[PBEsol] PtNiSi2 (Pmn21), +1.2% uniaxial strain along [100]: unit-cell edge length a = 3.541 Å, lattice parameter b = 5.320 Å, c-axis length = 5.725 Å, D_calc = 9.544 g cm⁻³, average nearest-neighbor distance ⟨dNN⟩ = 2.347 Å, shortest bond length from Si to its first coordination sphere = 2.342 Å
[PBEsol] Ga2AsSb (R3m): E_f = -0.19 eV/atom
[PBE+D3(BJ)] BiSbTe3 (No. 160), +0.75% uniaxial strain along [11-20]: mean lateral strain ε_lat = -0.265 %
[PW91] CoCu2Sn (No. 99): magnetic moment per atom = 0.19 μ_B/atom
[PBEsol] GeO8SiZr2 (No. 160), at 6 GPa: computed lowest direct bandgap = 4.822 eV
[PBE+U] CaB2MnO6 (R-3): magnetic moment per atom = 0.30 μ_B/atom
[PET-MAD-S 1.6+D3(BJ) (machine-learned potential)] Br2FNa (No. 123): V/N = 23.2 Å^3/atom
[PBE] Ag2CoSb (No. 225), on the lattice of Ag2CoAl: density of electronic states g(E) within roughly 0.2 eV on either side of the Fermi level = 1.038 states/eV per atom, average Fermi velocity = 2.596 10⁵ m/s, electron spin polarization in an energy window around EF = -66.17 %
[AM05] Cu3GaNi3Ta (No. 47), at 4 GPa: V/N = 11.8 Å^3/atom
[PBE+D3(BJ)] zinc-blende GaAs (F-43m): compression modulus = 68 GPa; vs experimental value: bulk modulus 76.9 GPa (extrapolated to 0 K)
[PBE+D3(BJ)] S4WZr (No. 187), +2% biaxial strain in the (0001) plane, other dimensions held (remark: doubtful: the average over energy may be far from the value at the Fermi level itself, and can even change the other way): density of electronic states g(E) within roughly 0.2 eV on either side of the Fermi level = 0.202 states/eV per atom
[r2SCAN] CdHg3MgTe6Zn (No. 1), +2.4% uniaxial strain along [010]: longest Mg–neighbour distance in the first coordination sphere = 2.807 Å, mean lateral strain ε_lat = -0.769 %
[LDA] TiCo2Bi (Fm-3m): density of electronic states g(E) within roughly 0.2 eV on either side of the Fermi level = 1.361 states/eV per atom, average Fermi velocity = 1.484 10⁵ m/s, electron spin polarization in an energy window around EF = -39.50 %, largest atomic spin magnetic moment = 0.417 μB
[PET-OMat-S (machine-learned potential)] Hf4Sn2CN (P-3m1): VRH shear modulus G = 77.18 GPa, VRH Young's modulus = 196.4 GPa, single-crystal elastic constant C11 = 224.2 GPa, single-crystal elastic constant C12 = 91.91 GPa, single-crystal elastic constant C13 = 102.5 GPa, single-crystal elastic constant C33 = 256.0 GPa
[GLLB-SC] Mg2O3Zn (No. 164), +1.6% uniaxial strain along [1-100]: computed lowest direct bandgap = 5.610 eV
[PBE] Al2BiLaO6 (No. 155), -1.5% biaxial strain in the (0001) plane: strain perpendicular to the (0001) plane = 0.770 %